H/Ge(110) at a coverage of one H on every top-layer Ge atom, etch step (*Ge)GeF3 → *GeF + GeF2(g) (GeF2 leaving; once the site has reacted with 2 HF), periodic slab with a lateral area of 1.36 nm² by r²SCAN+rVV10 (remark: this method missed its lab check on barriers) => activation energy Ea 0.75 eV
OH-terminated α-cristobalite SiO2(101) with 4.9 OH nm⁻² as single silanols, reaction O-Zr(C5H5)(NMe2)2* + H2 → O-ZrH(C5H5)(NMe2)* + HNMe2 (co-reactant's ligand exchange; following O-H* + ZrCp(NMe2)3 → O-Zr(C5H5)(NMe2)2* + HNMe2; the grafted Zr is bonded to one O of the surface), periodic cell with a 1.63 nm² cross section by rev-vdW-DF2//r²SCAN+rVV10 (remark: r2SCAN+rVV10 missed its lab check on barriers) => activation energy from the adsorbed state 1.03 eV, transition-state energy relative to the separated reactants 0.93 eV